Calculated properties

Task: estimate the r²SCAN with HSE06 band edges result for the Au vacancy in Ba4AgAuO6 [Cmcm].
Answer: emission bandwidth at 300 K for electron capture by a center of charge -1 0.37 eV

Q: What does r²SCAN with HSE06 band edges give for a Br atom occupying a S lattice site in BaPd2S4 [P2_1/m] (site 2e at 0.8 0.25 0.51)?
A: The emission bandwidth at 300 K for electron capture by a center of charge +1 is 0.33 eV.

Q: What does r²SCAN+rVV10 with HSE06 band edges give for a Cr atom occupying a Zr lattice site in CsKZrS3 [C2/c] (remark: further charges may be stable)?
A: The emission FWHM at 300 K for hole capture in charge state -1 is 0.46 eV.

Q: What does r²SCAN with HSE06 band edges give for B on Li's site in ferroelectric LiNbO3 [R3c] (remark: further charges may be stable)?
A: The emission FWHM at 300 K for hole capture in charge state +1 is 0.65 eV.

Q: What does r²SCAN with HSE06 band edges give for interstitial Mo in germanium?
A: The emission bandwidth at 300 K for electron capture by a center of charge +1 is 0.16 eV.

Q: What does r²SCAN with HSE06 band edges give for a Zn atom occupying a Li lattice site in antifluorite lithia?
A: The emission FWHM at 300 K for hole capture in charge state 0 is 0.81 eV.

Task: estimate the r²SCAN with HSE06 band edges result for the O vacancy in ordered Mg0.75Zn0.25O [Cm] (site 2a at 0.3 0 0.3) (remark: further charges may be stable).
Answer: emission FWHM at 300 K for hole capture in charge state +1 0.65 eV

Task: estimate the r²SCAN+rVV10 with HSE06 band edges result for a Sn atom occupying an In lattice site in LiMg2InSe4 [Pmn2_1].
Answer: emission FWHM at 300 K for hole capture in charge state 0 0.40 eV

Q: What does r²SCAN with HSE06 band edges give for a vanadium atom occupying a Sn lattice site in copper magnesium tin sulfide [I-42m]?
A: The emission bandwidth at 300 K for electron capture by a center of charge +1 is 0.23 eV.

Task: estimate the r²SCAN with HSE06 band edges result for As on Si's site in MgSiP2 [Pna21].
Answer: emission FWHM at 300 K for hole capture in charge state 0 0.27 eV

Q: What does r²SCAN+rVV10 with HSE06 band edges give for Mg on Cu's site in CuInGeSe4 [I-4]?
A: The emission FWHM at 300 K for hole capture in charge state -1 is 0.37 eV.

Q: What does r²SCAN with HSE06 band edges give for N on the Ga site in GaAl2N3 [Cc]?
A: The emission bandwidth at 300 K for electron capture by a center of charge +1 is 0.63 eV.